We ran r²SCAN on PtTeY2 (R-3m) and found that its DOS near EF (about ±0.2 eV) is 0.564 states/eV per atom, its average Fermi velocity is 3.428 10⁵ m/s, its Drude plasma energy ħω_p averaged over directions is 2.953 eV, its basal-plane Drude plasma energy ħω_p is 2.698 eV, its Drude plasma frequency for light polarized along c is 3.407 eV and its orientationally averaged ρλ figure of merit is 24.47 10⁻¹⁶ Ω m². When CdCu2SSe3Sn (Cm) is calculated with GGA-PBEsol, the E_form is -0.36 eV per atom. When NTaTi (P-3m1) is calculated with OFR2, the cell volume per atom is 12.7 Å3/atom. We ran GGA-PBEsol on Al5As6In (C222) and found that its harmonic mean of the directional hole effective masses is 0.258 m_e, its G_Hill is 36.96 GPa, its modulus of elasticity (Hill average) is 94.15 GPa, its Hill-averaged Poisson ratio is 0.274 and its HV (empirical estimate) is 5.581 GPa. When N6Ta4VZr (P-6) (same cell size and shape as Ta4NbVN6) is calculated with GGA-PBEsol, the calculated E_gap is 0.00 eV. When BiIn6P3Sb2 (P3m1) is calculated with vdW-DF-cx, the calculated E_gap is 0.00 eV. When Cu4MgNb (F-43m) is calculated with PBEsol+SOC, the DOS near EF (about ±0.2 eV) is 0.820 states/eV per atom. When HfPtS3Se (Cm) is calculated with DSH, the calculated Eg^dir is 1.419 eV.